Ba₂BiTaO₆ [P4/mmm], external pressure of 2.5 GPa / DFT-r2SCAN / lattice constant a 4.266 Å / lattice constant c 8.571 Å / density 8.099 g/cm³ / mean distance to the nearest neighbour 2.243 Å / shortest distance from Bi to its first shell of neighbours 2.133 Å / longest distance from Bi to its first shell of neighbours 2.366 Å
LaLuAl₂O₆ [P4/mmm], external pressure of 5 GPa / DFT-r2SCAN / lattice constant a 3.696 Å / lattice constant c 7.386 Å / density 7.634 g/cm³ / mean distance to the nearest neighbour 1.987 Å / shortest distance from Lu to its first shell of neighbours 2.566 Å / longest distance from Lu to its first shell of neighbours 2.613 Å